Relaxed structures from a DFT study of these cases:
- C on O's site with added H near the interface of amorphous Al2O3 on amorphous InGa3Zn2O8
- C on O's site near the interface of amorphous Al2O3 on amorphous InGa3Zn2O8

They can include metastable forms and reference structures, such as a clean host or a free molecule. Learned potentials proposed many of the starting structures, and made any amorphous part.

A periodic cell (Al52CGa30In10O157Zn20, charge +2), relaxed in r2SCAN:
270
Lattice="11 0 0 0 11 0 0 0 25.3497" pbc="T T T"
Ga 8.373 3.817 0.137
O 0.341 9.862 0.233
O 7.802 9.338 0.255
In 2.507 3.817 0.406
Zn 7.537 0.372 0.661
Zn 3.666 0.611 0.726
O 5.604 7.093 0.691
Ga 9.596 9.092 0.794
Ga 5.626 5.183 0.984
Ga 3.537 7.282 1.008
O 8.969 5.369 1.075
O 5.835 3.194 1.21
In 10.991 6.167 1.232
O 1.576 7.683 1.215
O 3.709 5.334 1.331
O 8.975 2.675 1.49
Zn 10.917 2.816 1.579
O 0.435 0.957 1.699
O 3.079 2.266 1.741
O 3.353 10.065 1.838
Zn 1.494 9.677 1.851
O 9.02 10.545 2.01
O 6.367 0.456 2.223
O 0.786 4.376 2.25
O 9.759 7.814 2.208
Zn 8.256 6.36 2.586
Ga 6.007 2.167 2.684
O 4.03 7.712 2.823
O 5.924 5.381 2.921
Ga 10.31 0.349 3.042
Zn 8.764 3.476 3.154
Zn 4.158 4.609 3.282
O 7.234 7.827 3.293
In 7.356 9.892 3.253
Ga 2.825 1.919 3.506
O 0.377 9.816 3.533
Ga 5.611 7.085 3.646
Ga 3.864 9.763 3.581
O 0.722 6.668 3.673
Ga 10.577 8.11 3.831
O 4.612 2.692 3.926
Ga 1.045 4.796 4.013
O 8.916 5.131 4.005
Zn 2.528 7.192 3.957
O 9.924 1.829 4.12
O 7.172 2.579 4.139
O 2.954 0.303 4.277
O 5.544 9.772 4.317
O 1.678 2.882 4.577
O 2.878 5.273 4.57
O 8.631 10.616 4.817
O 2.905 8.76 5.023
Zn 1.597 10.215 5.097
Ga 8.291 1.413 5.196
Ga 5.61 2.501 5.542
O 5.188 7.197 5.487
O 10.07 8.021 5.559
Zn 10.942 2.607 5.685
O 0.314 4.685 5.738
In 8.608 4.725 5.951
Ga 5.487 8.965 5.985
O 6.719 1.201 6.287
In 2.427 3.95 6.393
O 6.415 4.301 6.381
O 9.035 2.666 6.474
Zn 10.887 6.458 6.525
Zn 3.471 7.109 6.493
In 9.047 9.503 6.594
O 0.514 10.457 6.644
O 4.161 2.672 6.721
O 7.039 9.122 7.012
O 4.725 10.337 7.032
O 1.477 7.327 7.241
O 1.029 2.58 7.429
O 9.251 5.938 7.409
Zn 1.513 0.725 7.675
C 6.259 4.474 7.662
O 3.202 5.437 7.656
Ga 0.782 8.952 7.718
Ga 6.489 10.8 7.745
O 8.537 0.087 8.129
O 4.256 7.939 8.307
Ga 4.407 1.902 8.379
In 8.142 2.193 8.409
O 7.25 4.253 8.421
O 10.07 8.922 8.443
Ga 3.893 9.782 8.63
Ga 4.611 4.896 8.7
O 3.155 0.64 8.773
O 6.132 1.402 8.804
Zn 2.522 7.086 8.982
O 2.026 9.381 8.972
Ga 0.325 2.811 9.177
Zn 9.105 5.315 9.201
O 9.589 3.377 9.481
O 0.182 0.895 9.567
O 4.223 3.29 9.574
O 5.697 9.932 9.573
In 5.972 7.836 9.748
Ga 9.542 10.927 9.789
O 1.534 3.994 9.901
O 7.911 7.064 9.922
Ga 9.546 7.962 9.938
O 4.921 6.013 10.102
O 10.453 6.407 10.167
Zn 1.872 10.992 10.288
O 8.248 1.137 10.529
Zn 6.322 0.501 10.663
Ga 2.949 3.267 10.896
O 2.323 6.917 10.89
O 9.738 9.496 11.024
In 0.78 5.398 11.34
O 3.073 9.806 11.292
O 2.331 1.636 11.467
In 9.157 2.636 11.729
Zn 7.745 6.335 11.84
Ga 4.123 6.355 11.77
O 5.908 7.339 12.019
O 5.228 1.195 12.078
O 10.951 3.576 12.126
O 8.162 4.514 12.136
O 3.384 4.603 12.116
Ga 2.212 8.438 12.103
Zn 3.663 0.195 12.521
O 10.241 1.023 12.823
Ga 1.023 1.441 12.825
O 8.388 7.892 12.948
Ga 9.801 9.12 12.896
O 0.586 8.329 13.044
O 3.457 7.494 13.127
O 0.681 5.649 13.397
Ga 6.152 1.929 13.457
Ga 6.622 8.374 13.476
O 1.952 10.95 13.49
O 8.002 2.144 13.616
O 5.976 3.749 13.684
O 6.505 10.163 13.747
Zn 4.081 4.109 13.813
Al 7.83 4.114 13.843
Al 0.168 4.045 13.923
O 1.376 2.725 14.03
Al 0.713 7.081 14.364
O 9.694 10.023 14.483
Ga 9.425 0.939 14.609
O 9.518 4.01 14.605
O 7.5 5.648 14.758
Al 3.751 7.517 14.942
O 4.197 5.706 15.043
O 5.772 7.626 15.023
O 3.402 9.327 15.141
O 5.504 1.409 15.151
Al 2.029 10.463 15.168
Al 6.461 10.891 15.33
O 2.089 6.837 15.377
O 10.32 7.293 15.37
O 3.296 3.429 15.539
Al 5.887 5.789 15.609
Al 1.506 2.495 15.824
O 0.839 4.281 15.828
Al 8.751 6.52 15.76
O 8.059 0.395 15.917
O 10.556 1.902 15.88
Al 2.535 5.134 15.873
Al 9.966 9.008 16.003
O 2.332 0.945 16.052
O 8.279 8.249 16.102
O 0.707 9.652 16.055
Al 4.8 2.721 16.213
Al 9.827 3.555 16.391
O 5.85 4.14 16.487
O 5.77 9.811 16.509
Al 6.621 8.233 16.736
Al 4.11 9.39 16.782
O 9.023 5.181 16.927
O 8.141 2.868 16.969
O 4.114 7.656 16.997
O 6.74 6.396 17.147
Al 7.365 4.415 17.375
Al 8.033 1.21 17.497
O 2.652 5.29 17.614
O 4.37 1.956 17.695
O 2.952 10.208 17.693
O 1.619 2.574 17.768
Al 1.204 9.629 17.791
Al 2.751 1.034 17.941
Al 2.936 6.971 18.137
O 10.267 9.127 18.105
O 10.399 3.474 18.191
O 1.483 7.961 18.24
O 6.603 0.613 18.333
Al 1.286 4.334 18.365
O 9.441 0.823 18.495
O 6.923 8.547 18.465
O 0.975 0.226 18.59
Al 0 1.812 18.55
O 0.214 5.73 18.584
Al 9.552 5.063 18.943
Al 7.338 6.848 18.927
Al 10.841 7.435 18.956
O 7.593 4.792 19.083
O 9.084 6.871 19.068
Al 5.21 1.556 19.231
Al 6.47 10.07 19.396
Al 9.551 10.255 19.357
O 4.815 9.358 19.645
O 3.469 0.943 19.702
O 3.561 6.799 19.758
O 6.052 2.914 20.121
O 2.002 4.236 20.062
O 6.056 6.447 20.088
O 8.057 10.07 20.233
O 0.567 1.904 20.263
Al 1.089 0.158 20.489
Al 6.237 4.702 20.512
O 5.808 0.462 20.632
Al 5.003 7.833 20.625
O 2.19 9.736 20.586
O 9.884 4.689 20.66
O 0.268 7.489 20.678
Al 3.868 10.461 20.684
Al 3.049 5.496 20.808
O 10.54 10.329 20.784
Al 1.435 3.023 21.241
O 4.47 4.6 21.385
Al 6.656 1.824 21.468
Al 0.152 5.806 21.524
Al 1.825 8.137 21.514
O 6.338 8.582 21.625
O 8.345 2.316 21.932
O 1.907 6.251 21.91
O 3.686 8.196 21.869
Al 7.715 9.55 21.896
O 7.289 4.857 22.012
Al 8.965 4.172 22.107
O 1.122 0.391 22.3
O 2.796 2.437 22.267
O 0.554 4 22.369
O 4.027 10.909 22.491
Al 10.741 10.147 22.592
Al 4.226 3.4 22.664
O 9.207 9.028 22.725
O 5.707 2.45 22.84
O 9.895 5.986 22.776
O 7.218 0.066 22.87
O 0.944 8.805 23.032
Al 2.607 0.81 23.053
Al 8.555 1.339 23.423
Al 6.671 5.742 23.42
O 5.1 6.367 23.41
Al 9.346 7.432 23.526
Al 4.3 7.88 23.456
Al 5.487 10.773 23.528
O 10.047 0.45 23.881
O 9.367 3.697 23.885
Al 0.12 3.988 24.032
O 7.675 7.082 24.037
O 5.44 9.113 24.16
O 4.122 3.487 24.438
O 2.235 0.544 24.725
Al 5.773 2.587 24.745
O 2.998 7.929 24.65
O 7.586 1.935 24.8
O 6.707 4.547 24.795
Al 1.181 8.334 24.763
O 5.223 0.838 24.923
O 0.627 2.588 25.023
O 1.009 5.163 24.992
O 10.378 7.672 24.96
Al 6.637 8.146 25.038
Al 0.502 0.722 25.18

A periodic cell (Al52CGa30In10O157Zn20, charge +1, net moment 1 μB), relaxed in r2SCAN:
270
Lattice="11 0 0 0 11 0 0 0 25.3497" pbc="T T T"
Ga 8.423 3.816 0.15
O 7.88 9.361 0.244
O 0.369 9.869 0.284
In 2.566 3.846 0.384
Zn 7.576 0.338 0.697
Zn 3.673 0.631 0.72
O 5.614 7.136 0.697
Ga 5.683 5.214 0.947
Ga 9.637 9.08 0.877
O 9.003 5.387 1.06
Ga 3.532 7.3 1.054
O 5.861 3.191 1.202
In 0.017 6.163 1.189
O 1.59 7.671 1.223
O 3.764 5.342 1.336
O 9.094 2.707 1.489
Zn 0.037 2.857 1.628
O 0.481 0.978 1.72
O 3.084 2.292 1.712
O 3.402 10.048 1.79
Zn 1.544 9.634 1.894
O 9.065 10.518 2.11
O 6.365 0.422 2.233
O 0.826 4.476 2.308
O 9.908 7.772 2.265
Zn 8.349 6.364 2.624
Ga 6.084 2.163 2.676
O 6.04 5.437 2.844
O 4.021 7.724 2.858
Ga 10.396 0.349 3.073
O 7.307 7.926 3.055
Zn 8.868 3.53 3.152
Zn 4.295 4.616 3.241
In 7.362 9.954 3.393
Ga 2.869 1.99 3.494
Ga 5.711 7.194 3.468
Ga 3.962 9.839 3.525
O 0.465 9.814 3.586
O 4.67 2.696 3.888
O 0.95 6.757 3.94
Ga 10.688 8.099 3.911
O 7.318 2.583 3.999
Ga 1.201 4.859 4.069
O 8.998 5.172 4.062
O 2.972 0.34 4.182
O 10.004 1.796 4.169
Zn 2.766 7.205 4.363
O 5.552 9.721 4.417
O 1.736 2.955 4.554
O 3.128 5.251 4.673
O 8.59 10.645 4.962
O 3.133 8.903 5.119
Zn 1.714 10.277 5.141
Ga 8.305 1.476 5.181
O 5.428 7.187 5.319
Ga 5.522 2.634 5.595
O 9.949 8.008 5.561
Zn 10.826 2.777 5.705
O 0.466 4.693 5.794
In 8.11 4.776 5.868
O 6.094 4.342 6.018
Ga 4.893 8.854 6.075
O 6.656 1.28 6.182
Zn 4.693 5.697 6.153
O 8.923 2.8 6.408
In 2.361 3.873 6.523
Zn 10.719 6.378 6.468
O 0.558 10.291 6.63
O 4.027 2.548 6.731
In 8.926 9.451 6.678
O 4.578 10.496 7.027
O 6.881 9.104 7.205
O 9.057 5.846 7.315
O 0.93 2.498 7.417
O 1.25 7.08 7.432
Ga 6.373 10.899 7.46
Zn 1.373 0.628 7.679
O 3.529 5.245 7.651
Ga 0.767 8.784 7.738
O 4.316 8.038 7.841
O 8.515 0.208 8.074
Ga 4.29 1.828 8.399
In 7.922 2.315 8.357
O 10.032 8.945 8.446
Ga 3.807 9.829 8.644
Zn 2.773 6.949 8.713
O 2.97 0.659 8.814
O 5.982 1.215 8.769
C 6.746 4.212 8.836
Ga 4.817 4.736 8.928
O 2.032 9.307 8.937
Zn 9.363 5.207 9.065
In 6.05 7.95 9.099
Ga 0.311 2.736 9.19
O 9.598 3.288 9.456
O 7.384 5.057 9.465
O 0.122 0.853 9.562
O 4.178 3.163 9.682
O 1.503 3.986 9.836
O 5.337 9.801 9.769
Ga 9.423 10.997 9.764
O 4.75 6.312 9.916
Ga 9.501 8.05 9.971
O 7.764 7.577 10.081
O 10.247 6.416 10.266
Zn 1.737 10.951 10.301
Zn 6.2 0.373 10.618
O 8.126 1.13 10.554
O 2.252 6.92 10.753
Ga 2.858 3.269 10.934
O 9.796 9.594 11.02
In 0.768 5.452 11.27
O 2.886 9.842 11.327
O 2.242 1.644 11.479
In 9.102 2.665 11.693
Zn 7.68 6.335 11.688
Ga 4.198 6.431 11.728
O 3.42 4.652 12.044
Ga 2.127 8.364 11.994
O 5.192 1.131 12.094
O 10.914 3.629 12.064
O 8.134 4.523 12.141
O 5.912 7.009 12.29
Zn 3.597 0.177 12.519
O 10.196 1.08 12.814
Ga 0.982 1.437 12.853
O 8.405 7.87 12.944
Ga 9.764 9.131 12.873
O 0.536 8.32 13.005
O 3.403 7.521 13.068
Ga 6.123 1.916 13.438
O 0.704 5.656 13.357
Ga 6.634 8.275 13.492
O 1.91 10.987 13.539
O 7.971 2.155 13.62
O 5.945 3.731 13.688
Al 7.795 4.133 13.835
Zn 4.073 4.176 13.769
O 6.503 10.077 13.76
Al 0.129 4.071 13.853
O 1.335 2.766 14.013
Al 0.7 7.088 14.322
O 9.694 10.046 14.462
Ga 9.391 0.966 14.593
O 9.506 4.041 14.589
O 7.475 5.64 14.795
Al 3.727 7.534 14.886
O 4.175 5.729 15.032
O 5.488 1.391 15.14
O 5.756 7.633 15.084
O 3.393 9.335 15.14
Al 2.019 10.475 15.192
O 10.317 7.301 15.346
Al 6.447 10.867 15.31
O 2.072 6.859 15.351
O 3.281 3.448 15.512
Al 5.859 5.81 15.631
Al 8.755 6.519 15.74
Al 1.492 2.523 15.807
O 8.042 0.399 15.907
O 10.54 1.919 15.868
O 0.82 4.3 15.851
Al 2.517 5.155 15.862
Al 9.957 9.015 15.964
O 2.318 0.97 16.057
O 8.278 8.247 16.107
O 0.688 9.662 16.068
Al 4.788 2.729 16.183
Al 9.84 3.585 16.376
O 5.83 4.151 16.494
O 5.764 9.825 16.532
Al 6.613 8.238 16.742
Al 4.103 9.386 16.779
O 9.032 5.203 16.932
O 8.142 2.889 16.954
O 4.105 7.663 17.024
O 6.73 6.396 17.178
Al 7.362 4.438 17.362
Al 8.034 1.229 17.479
O 2.646 5.308 17.607
O 4.372 1.971 17.681
O 2.942 10.22 17.678
O 1.615 2.587 17.771
Al 1.19 9.634 17.799
Al 2.751 1.05 17.927
O 10.273 9.133 18.14
O 10.396 3.488 18.195
Al 2.935 6.98 18.151
O 6.613 0.633 18.339
O 1.483 7.97 18.259
Al 1.285 4.347 18.358
O 9.44 0.838 18.489
Al 0.003 1.827 18.549
O 6.934 8.559 18.471
O 0.975 0.235 18.596
O 0.217 5.742 18.609
Al 7.342 6.859 18.931
Al 9.554 5.07 18.951
Al 10.839 7.45 18.977
O 7.599 4.789 19.084
O 9.085 6.876 19.096
Al 5.218 1.573 19.218
Al 6.477 10.082 19.388
Al 9.556 10.275 19.363
O 3.477 0.956 19.692
O 4.826 9.364 19.658
O 3.566 6.809 19.772
O 6.063 2.916 20.131
O 2.019 4.243 20.059
O 6.067 6.454 20.1
O 8.06 10.089 20.239
O 0.575 1.916 20.263
Al 1.099 0.169 20.488
Al 6.257 4.708 20.511
O 5.805 0.469 20.63
Al 5.013 7.841 20.64
O 2.208 9.748 20.601
O 9.892 4.697 20.673
O 0.278 7.504 20.7
Al 3.887 10.483 20.683
Al 3.06 5.501 20.815
O 10.546 10.35 20.793
Al 1.457 3.029 21.236
O 4.487 4.607 21.387
Al 6.676 1.816 21.468
Al 0.16 5.817 21.536
Al 1.844 8.146 21.529
O 6.355 8.582 21.639
O 8.363 2.315 21.941
O 1.917 6.254 21.919
O 3.703 8.192 21.896
Al 7.729 9.556 21.899
O 7.308 4.864 22.017
Al 8.978 4.165 22.112
O 1.135 0.409 22.297
O 2.82 2.444 22.268
O 0.574 3.999 22.368
O 4.043 10.917 22.495
Al 10.757 10.163 22.599
Al 4.259 3.4 22.657
O 9.225 9.039 22.725
O 5.739 2.448 22.846
O 9.913 5.999 22.798
O 7.233 0.078 22.867
O 0.963 8.826 23.05
Al 2.621 0.816 23.053
Al 8.577 1.345 23.441
Al 6.701 5.762 23.422
O 5.122 6.365 23.431
Al 9.367 7.452 23.543
Al 4.328 7.885 23.485
Al 5.504 10.784 23.532
O 10.073 0.455 23.897
O 9.395 3.682 23.883
Al 0.151 3.967 24.032
O 7.695 7.103 24.052
O 5.476 9.128 24.171
O 4.166 3.504 24.427
O 2.247 0.535 24.721
O 3.021 7.946 24.674
O 7.619 1.922 24.836
Al 5.805 2.584 24.756
O 6.758 4.558 24.793
Al 1.205 8.36 24.781
O 5.235 0.848 24.922
O 0.666 2.59 25.039
O 1.047 5.152 24.977
O 10.402 7.691 24.976
Al 6.678 8.18 25.068
Al 0.525 0.727 25.209

A periodic cell (Al52CGa30In10O157Zn20, charge +1, net moment 1 μB), relaxed in r2SCAN:
270
Lattice="11 0 0 0 11 0 0 0 25.3497" pbc="T T T"
Ga 8.4 3.823 0.175
O 7.878 9.357 0.238
O 0.33 9.862 0.266
In 2.569 3.885 0.429
Zn 7.572 0.321 0.68
Zn 3.641 0.649 0.698
O 5.624 7.185 0.729
Ga 9.622 9.053 0.889
Ga 5.599 5.225 0.96
Ga 3.509 7.318 1.025
O 8.991 5.372 1.122
O 5.849 3.179 1.226
O 3.737 5.432 1.209
In 0.009 6.153 1.216
O 1.563 7.678 1.2
O 9.093 2.702 1.501
Zn 0.038 2.837 1.628
O 0.478 0.955 1.7
O 3.06 2.283 1.704
O 3.378 10.052 1.744
Zn 1.524 9.637 1.863
O 9.053 10.5 2.117
O 6.355 0.379 2.208
O 0.829 4.447 2.325
O 9.894 7.749 2.291
Ga 6.093 2.114 2.668
Zn 8.32 6.335 2.694
O 6.07 5.501 2.803
O 3.99 7.762 2.846
Ga 10.405 0.322 3.048
Zn 8.855 3.564 3.141
O 7.325 7.932 3.139
Ga 5.683 7.256 3.428
In 7.35 9.959 3.403
Ga 2.888 2 3.485
Ga 3.915 9.834 3.479
O 0.459 9.788 3.569
Zn 4.748 4.585 3.819
O 4.706 2.561 3.931
O 0.983 6.728 3.895
Ga 10.717 8.063 3.922
O 7.365 2.51 3.965
O 2.927 0.328 4.139
Ga 1.277 4.84 4.072
O 10.068 1.746 4.17
O 8.93 5.135 4.152
Zn 2.798 7.164 4.373
O 5.503 9.728 4.389
O 1.781 2.943 4.591
O 3.146 5.229 4.734
O 8.586 10.611 4.974
Ga 8.373 1.449 5.144
O 3.063 8.908 5.097
Zn 1.664 10.306 5.119
O 5.341 7.21 5.297
O 5.947 4.419 5.538
O 10.049 8.019 5.605
Ga 5.543 2.589 5.66
Zn 10.901 2.775 5.683
O 0.524 4.7 5.807
In 8.037 4.69 5.971
Ga 4.782 8.876 6.02
O 6.716 1.268 6.197
O 9.01 2.725 6.393
Zn 4.806 5.809 6.406
In 2.417 3.934 6.56
Zn 10.717 6.331 6.556
O 0.567 10.364 6.647
In 8.962 9.436 6.688
O 4.078 2.595 6.8
O 4.549 10.512 6.981
O 6.918 9.142 7.215
O 9.057 5.81 7.324
O 0.98 2.52 7.444
O 1.298 7.104 7.404
Ga 6.317 10.89 7.431
Zn 1.476 0.65 7.719
Ga 0.796 8.803 7.683
O 6.878 3.75 7.841
O 3.568 5.266 7.769
O 4.284 8.061 7.808
O 8.695 0.128 8.107
In 8.113 2.144 8.34
O 10.073 8.839 8.429
Ga 4.411 1.972 8.496
Ga 3.818 9.887 8.633
O 6.09 1.235 8.765
C 6.774 4.77 8.759
Zn 2.712 6.954 8.788
O 3.095 0.762 8.859
O 2.021 9.479 8.852
In 6.038 7.954 9.002
Ga 4.89 4.969 9.142
Ga 0.263 2.804 9.167
Zn 8.619 5.335 9.173
O 9.521 3.294 9.456
O 0.165 0.913 9.618
O 5.373 9.825 9.699
O 4.283 3.303 9.76
O 1.482 4.015 9.846
Ga 9.527 10.965 9.812
Ga 9.476 8.002 9.942
O 4.52 6.549 10.062
O 7.702 7.57 10.052
Zn 1.816 0.045 10.312
O 9.9 6.276 10.343
Zn 6.25 0.342 10.607
O 8.173 1.068 10.55
O 1.813 7.033 10.624
Ga 2.864 3.35 10.93
O 9.826 9.533 11.004
In 0.569 5.447 11.214
O 2.887 9.826 11.301
O 2.307 1.706 11.498
In 9.098 2.635 11.684
Zn 7.828 6.336 11.724
Ga 4.362 6.417 11.905
Ga 2.085 8.334 11.919
O 5.233 1.069 12.086
O 10.907 3.586 12.068
O 8.122 4.479 12.137
O 3.457 4.703 12.072
O 6.047 6.927 12.405
Zn 3.617 0.146 12.512
O 10.218 1.045 12.8
Ga 0.998 1.469 12.828
Ga 9.818 9.15 12.882
O 3.401 7.537 13.018
O 8.473 7.872 12.951
O 0.564 8.364 13.048
O 0.605 5.676 13.316
Ga 6.133 1.88 13.434
O 1.928 0.014 13.517
O 7.981 2.122 13.613
Ga 6.723 8.26 13.558
O 5.944 3.695 13.687
Zn 4.065 4.123 13.784
Al 7.786 4.112 13.837
O 6.544 10.059 13.78
Al 0.121 4.075 13.86
O 1.341 2.78 14.009
Al 0.676 7.086 14.314
O 9.687 10.045 14.477
Ga 9.398 0.956 14.591
O 9.493 4.021 14.59
O 7.476 5.632 14.792
Al 3.717 7.535 14.868
O 4.181 5.728 15
O 5.489 1.373 15.139
O 5.755 7.632 15.097
O 3.391 9.333 15.121
Al 2.015 10.477 15.167
O 2.071 6.839 15.304
Al 6.459 10.857 15.326
O 10.318 7.297 15.374
O 3.285 3.442 15.515
Al 5.857 5.808 15.627
Al 8.753 6.512 15.75
Al 1.483 2.52 15.802
O 0.818 4.307 15.825
O 8.047 0.396 15.919
O 10.541 1.918 15.862
Al 2.515 5.151 15.851
O 2.313 0.969 16.046
Al 9.954 9.014 15.987
O 8.261 8.242 16.092
O 0.694 9.662 16.053
Al 4.793 2.717 16.183
Al 9.822 3.573 16.377
O 5.824 4.148 16.487
O 5.758 9.817 16.538
Al 6.606 8.229 16.754
Al 4.095 9.38 16.767
O 9.022 5.193 16.934
O 8.128 2.885 16.958
O 4.08 7.656 17.007
O 6.723 6.388 17.18
Al 7.35 4.436 17.369
Al 8.025 1.226 17.489
O 2.636 5.307 17.595
O 4.369 1.967 17.68
O 2.94 10.219 17.667
O 1.61 2.59 17.761
Al 1.192 9.637 17.783
Al 2.747 1.048 17.921
Al 2.921 6.977 18.148
O 10.254 9.134 18.105
O 10.39 3.483 18.187
O 1.47 7.971 18.243
O 6.603 0.627 18.34
Al 1.281 4.345 18.36
O 9.437 0.838 18.486
Al 10.998 1.824 18.544
O 6.927 8.549 18.478
O 0.97 0.233 18.584
O 0.209 5.738 18.595
Al 9.547 5.065 18.948
Al 7.333 6.847 18.941
Al 10.832 7.444 18.964
O 7.591 4.789 19.089
O 9.079 6.875 19.084
Al 5.209 1.569 19.222
Al 9.546 10.271 19.35
Al 6.464 10.075 19.397
O 4.807 9.361 19.643
O 3.466 0.953 19.686
O 3.55 6.801 19.767
O 6.051 2.914 20.135
O 2.004 4.244 20.062
O 6.049 6.445 20.1
O 8.055 10.098 20.232
O 0.569 1.914 20.254
Al 1.09 0.164 20.479
Al 6.24 4.703 20.528
O 5.793 0.465 20.63
Al 4.999 7.84 20.63
O 2.198 9.745 20.592
O 9.884 4.697 20.668
O 0.272 7.499 20.684
Al 3.876 10.48 20.678
Al 3.047 5.499 20.824
O 10.54 10.336 20.775
Al 1.435 3.03 21.241
O 4.471 4.606 21.401
Al 6.667 1.813 21.477
Al 0.145 5.819 21.533
Al 1.83 8.146 21.525
O 6.348 8.593 21.604
O 8.352 2.332 21.946
O 1.901 6.254 21.922
O 3.692 8.19 21.885
Al 7.716 9.566 21.893
O 7.288 4.87 22.03
Al 8.97 4.192 22.126
O 1.118 0.405 22.283
O 2.8 2.443 22.264
O 0.548 3.997 22.376
O 4.027 10.919 22.488
Al 10.737 10.163 22.588
Al 4.24 3.391 22.671
O 9.206 9.041 22.719
O 9.881 6.006 22.776
O 7.22 0.094 22.854
O 5.725 2.446 22.85
Al 2.601 0.813 23.044
O 0.933 8.819 23.036
Al 8.566 1.361 23.442
Al 6.678 5.757 23.444
O 5.105 6.381 23.449
Al 9.346 7.454 23.54
Al 4.313 7.902 23.481
Al 5.489 10.8 23.526
O 10.056 0.459 23.879
O 9.373 3.703 23.903
Al 0.137 3.95 24.047
O 7.679 7.101 24.052
O 5.48 9.138 24.145
O 4.143 3.481 24.438
O 2.221 0.514 24.703
O 3 7.994 24.655
O 7.608 1.922 24.844
Al 5.788 2.589 24.774
O 6.727 4.562 24.821
Al 1.178 8.358 24.771
O 5.222 0.85 24.924
O 0.646 2.573 25.038
O 1.013 5.142 24.995
O 10.375 7.674 24.979
Al 6.666 8.188 25.061
Al 0.504 0.719 25.193
